Calculated properties

monoclinic Hg₂GaTe₃Br in P2₁, monoclinic, temperature: 300 by Boltzmann equation in r2SCAN+rVV10 => r²SCAN+rVV10 κl,avg at room temperature 0.40 W/m·K, lattice thermal conductivity along the least conductive direction at room temperature (BTE, r2SCAN) 0.35 W/m·K, r2SCAN Boltzmann-transport lattice thermal conductivity anisotropy (highest/lowest direction) at room temperature 1.38, mean ratio of phonon line width to phonon frequency at room temperature (DFT-BTE, r2SCAN) 4.78 %, fractional contribution of intermode tunnelling to κph at room temperature from the phonon Boltzmann equation in r2SCAN 18.13 %
trigonal Al₂Ti₂SnGeSiO₁₃ in P3, trigonal by a fit to the RPA's screening (on r2SCAN's bands) => screening wavenumber 1.39 Å⁻¹